Computed values

Compound, System, Theory, Remark, Anharmonic frequency (Morse estimate) [cm⁻¹]
low-cristobalite SiO2(101) (single-silanol coverage: 4.9 nm⁻²), "band of the O-H stretch of hydrogen-bonded OH bonded to Si (the higher in wavenumber of 2 such; one mode per cell) at the reacting site after the step O-H* + SiMe3(OMe) → O-SiMe2(OMe)* + CH4, 1.6 nm² surface cell", r2SCAN+rVV10, such values missed their lab check in r2SCAN+rVV10; the product may have lower forms; rough for a hydrogen-bonded group, 3330
β-Si3N4(0001) with 6.0 NH2 and 6.0 NH per nm², "band of the antisymmetric N-H stretch of weakly hydrogen-bonded NH2 bonded to Si (5 modes per cell) at the reacting site after the step N-H* + MoF6 → N-MoF5* + HF, 1.5 nm² cell", r2SCAN+rVV10, "such values missed their lab check in r2SCAN+rVV10; other bonds also changed, which the equation doesn't show; the product may have lower forms; rough for a hydrogen-bonded group", 3451